Computed values

Ge1 Mg6 O8 (No. 225) was studied in r²SCAN+rVV10, where its effective mass of electrons equals 0.37 m_0.
Within vdW-DF-C09, C2H8N4O3 (No. 14) (at 1.5 GPa) (remark: doubtful) is found to have an effective mass of electrons of 2.46 m_0.
Within DFT (PBEsol), a sheet of Mg1 S1 Se1 Sn1 is found to have an effective mass of electrons of 0.21 m_0.
tungsten(VI) sulfide (WS3) (No. 60) (at 0.5 GPa) was studied in rev-vdW-DF2, where its effective mass of electrons equals 0.37 m_0.
Within HSE06+D3(BJ), C14H4S12 (No. 2) is found to have an effective mass of electrons of 2.55 m_0.
As2 B5 P1 Sb2 (No. 119) was studied in hybrid DFT (HSE06), where its effective mass of electrons equals 0.38 m_0.
Within r²SCAN+D3(BJ)-ATM, ilmenite CdSnO3 (R-3) (-2.4% uniaxial strain along [1-100]) is found to have an effective mass of electrons of 0.21 m_0.
Within mBJ, C16H12N8Se2 (P-1) (at 1.5 GPa) (remark: doubtful) is found to have an effective mass of electrons of 6.29 m_0.
sodium aluminum hexafluoride (Na3AlF6) (No. 139) (at 10 GPa) was studied in hybrid DFT (HSE06), where its effective mass of electrons equals 0.61 m_0.
ordered Sn0.25Ge0.125Si0.625 (No. 38) was studied in TASK (remark: doubtful), where its effective mass of electrons equals 0.27 m_0.
Mg1 Pb5 Se6 (No. 155) was studied in HLE17, where its effective mass of electrons equals 0.69 m_0.
Within optB88-vdW+SOC, Cr1 Ge2 (No. 180) (remark: doubtful: the gap is so narrow that the bands may be inverted) is found to have an effective mass of electrons of 2.32 m_0.
Ba1 Fe1 La2 O6 (No. 148) was studied in rSCAN, where its effective mass of electrons equals 2.15 m_0.
Ag1 F5 Mg2 (No. 63) was studied in DFT (LDA), where its effective mass of electrons equals 0.54 m_0.
Within MGGAC, O11 Sc2 Si4 (No. 2) (at 1.5 GPa) is found to have an effective mass of electrons of 1.68 m_0.
Within rev-vdW-DF2, stannic sulfide (SnS2) (No. 166) (at 1 GPa) is found to have an effective mass of electrons of 0.39 m_0.
Within DFT (LDA), ordered Ba0.5Ca0.5HfO3 (No. 225) (on the lattice of BaSrHf2O6) is found to have an effective mass of electrons of 0.47 m_0.
Within DFT (PBEsol), As2 Ba5 O1 Se1 (No. 123) is found to have an effective mass of electrons of 0.27 m_0.
As4 Sn3 (No. 215) (at 2 GPa) was studied in PBEsol+D3, where its effective mass of electrons equals 0.24 m_0.
Within MGGAC, Au1 S2 Sr1 (No. 12) is found to have an effective mass of electrons of 0.29 m_0.
Within DFT (PBEsol), potassium hexabromostannate(IV) (K2SnBr6) (No. 87) is found to have an effective mass of electrons of 0.43 m_0.
ZrTiSnS6 (R3) was studied in r²SCAN+D3(BJ), where its effective mass of electrons equals 0.77 m_0.
sodium trichloride (NaCl3) (No. 166) (+0.5% uniaxial strain along [1-100]) was studied in MS1 (remark: doubtful: the cells may differ in a second way, such as a distortion that only some of them made, so their differences needn't come from the stated change), where its effective mass of electrons equals 0.78 m_0.
Within BLYP+D3, Cd1 Hg1 Mg4 Te6 (No. 1) is found to have an effective mass of electrons of 0.15 m_0.